First-principles data

| compound | symmetry | functional | result |
|---|---|---|---|
| Sr2Cu2CoO2S2 | I4/mmm | r2SCAN shifted to the HSE06 gap | refractive index at 589 nm (across c) 2.52; refractive index at 589 nm (along c) 2.53 |
| VPdAu6 | P4/mmm | r²SCAN | calculated band gap 0.00 eV |
| Y3TaO7 | C222_1 | r²SCAN | mean Bader charge (Y) 2.26 e; mean Bader charge (Ta) 3.04 e; mean Bader charge (O) -1.40 e |
| La6Ru2RhPt | R3 | r²SCAN | bulk modulus 51 GPa |
| FrMnBr3 | P63/mmc | r2SCAN+U+rVV10 | nearest neighbours (Mn–Br) 2.69 Å; nearest neighbours (Fr–Br) 3.82 Å |
| Ba2PdAu3Zn4 | P-4m2 | r²SCAN | plasma frequency 4.39 eV; rms Fermi velocity 5.92 ×10⁵ m/s; resistivity times mean free path 16.3 ×10⁻¹⁶ Ω m²; lowest plasma frequency 3.28 eV; highest plasma frequency 4.85 eV; resistivity times mean free path along best axis 13.5 ×10⁻¹⁶ Ω m² |
| C6H8N2O2S | P-1 | r2SCAN+rVV10 | nearest neighbours (H–N) 1.03 Å; nearest neighbours (C–H) 1.09 Å; nearest neighbours (C–O) 1.22 Å; nearest neighbours (C–N) 1.36 Å; nearest neighbours (C–S) 1.65 Å |
| NH4La(C2O4)2 | P21/c | r2SCAN+rVV10 | electrons per atom (filled shells, La 4f) 0.2; band centre from the valence band top (filled shells, La 4f) -2.33 eV; electrons per atom (filled shells, C 2p) 1.9; band centre from the valence band top (filled shells, C 2p) -6.27 eV; electrons per atom (filled shells, O 2p) 4.6; band centre from the valence band top (filled shells, O 2p) -3.08 eV |
| MgMnSiO5 | P-1 | r2SCAN+U | nearest neighbours (Si–O) 1.63 Å; nearest neighbours (Mn–O) 1.83 Å; nearest neighbours (Mg–O) 1.98 Å |
| Tl2ZnI4 | P2_1 | r2SCAN+rVV10 | calculated least direct gap 3.14 eV; calculated band gap with spin-orbit coupling 2.57 eV |
| Ca6Si2NF | Fm-3m | HSE06 | calculated least direct gap 0.67 eV; calculated band gap with spin-orbit coupling 0.66 eV |
| Ho2SbO2 | I4/mmm | r²SCAN | elastic constant (C11) 153 GPa; elastic constant (C12) 82.6 GPa; elastic constant (C13) 39.8 GPa; elastic constant (C33) 134 GPa; elastic constant (C44) 23.7 GPa; elastic constant (C66) 65.8 GPa |
| Cs2Ga2TeS3 | Cm | r2SCAN+rVV10 | electron effective mass 0.87 m_e |
| Y2NiGe2 | C2/m | r²SCAN | mean field temperature 245 K; Curie Weiss temperature 243 K |
| LaNiCuGa2 | P4/nmm | r²SCAN | nearest neighbours (Ni–Ga) 2.40 Å; nearest neighbours (Cu–Ga) 2.50 Å; nearest neighbours (La–Ni) 3.21 Å |
| LaTiCo | P4/nmm | r²SCAN | shear modulus 26.3 GPa; Young's modulus 71.6 GPa; Poisson ratio 0.36; density 6.89 g/cm³; hydrostatic bulk modulus 85.0 GPa; universal anisotropy index 0.25 |
| SnCl4·8H2O | C2/c | r2SCAN+rVV10 | nearest neighbours (O–H) 0.97 Å; nearest neighbours (Sn–O) 2.11 Å; nearest neighbours (H–Cl) 2.26 Å; nearest neighbours (Sn–Cl) 2.41 Å |
| CuSn2TeS3 | R-3m | r2SCAN+rVV10 | formation energy -0.37 eV/atom |
| Y3NiSe2 | Immm | HSE06 | calculated band gap 0.00 eV |
| Ag2InS3 | Fdd2 | r²SCAN | plasma frequency 1.95 eV; rms Fermi velocity 2.69 ×10⁵ m/s; resistivity times mean free path 37.0 ×10⁻¹⁶ Ω m²; lowest plasma frequency 1.68 eV; highest plasma frequency 2.09 eV; resistivity times mean free path along best axis 31.3 ×10⁻¹⁶ Ω m² |
| Cd3GeO5 | P4/nmm | r²SCAN | electrons per atom (filled shells, O 2p) 5.2; band centre from the valence band top (filled shells, O 2p) -2.52 eV |
| Pb2SmAl3O8 | Pn-3m | r²SCAN | bulk modulus 108 GPa |
| CuPtO2 | Pmna | r2SCAN+U | electrons per atom (filled shells, Cu 3d) 9.3; band centre from the valence band top (filled shells, Cu 3d) -4.32 eV; electrons per atom (filled shells, Pt 5d) 8.3; band centre from the valence band top (filled shells, Pt 5d) -2.29 eV; electrons per atom (filled shells, O 2p) 5.0; band centre from the valence band top (filled shells, O 2p) -5.08 eV |
| YSc3Ga4 | P4/mmm | r²SCAN | mean Bader basin volume (Y) 16.4 Å³; mean Bader basin volume (Sc) 12.6 Å³; mean Bader basin volume (Ga) 25.8 Å³ |